hexagonal bismuth chloride (BiCl<sub>3</sub>) in P6<sub>3</sub>/m / r²SCAN / computed E<sub>gap</sub>: 3.5 eV
cubic VFe<sub>2</sub>Al in Fm-3m, -4.5% uniaxial strain along [001] / LDA / computed E<sub>gap</sub>: 0.0 eV
monoclinic HfZrGe<sub>4</sub>Si<sub>2</sub>O<sub>16</sub> in C2/m, -0.75% biaxial strain in the (001) plane / PBE / computed E<sub>gap</sub>: 1.8 eV
InGaAl₂O₆ in Cm, +3% biaxial strain in the (010) plane, other dimensions held / HSE06@PBE / computed E<sub>gap</sub>: 4.0 eV